Simulation summary

## NbSi (Pnma)
r²SCAN results
volumetric mass density: 6.54 g cm⁻³
energy relative to the most stable decomposition products: 60 meV/atom
atomisation energy per atom: 6.14 eV per atom
N(E_F): 0.54 per eV per atom